Calculated properties

Crystal & Method & Minimum bond length from adsorbed-species carbon to surface nickel [angstrom] & Minimum bond length from adsorbed-species oxygen to surface nickel [angstrom] & Adsorbate C–C bond length [angstrom] & d_C–O of the adsorbed species [angstrom] \\
\hline
CH3C(CH3)OH adsorbed on Ni(111) & rev-vdW-DF2 & 1.98 & 2.08 & 1.52 & 1.48 \\